{"compound": "AlAgGeSeS3", "space_group": "P1", "method": "r2SCAN", "remark": "doubtful", "hole mass (harmonic mean over directions) [m_e]": 1.347}
{"compound": "ZnMgCdTe3", "space_group": "Cc", "method": "PBEsol+D3", "hole mass (harmonic mean over directions) [m_e]": 0.252, "energy of mixing from CdZn2Te3 and CdMg2Te3 in the Cc structure [meV/atom]": 4.569}
{"compound": "Ga2InAg3S6", "space_group": "C2/m", "method": "TASK", "remark": "doubtful", "hole mass (harmonic mean over directions) [m_e]": 0.619}
{"compound": "ThSe2Cl2", "space_group": "C2/m", "method": "r2SCAN+rVV10", "remark": "doubtful", "hole mass (harmonic mean over directions) [m_e]": 1.175}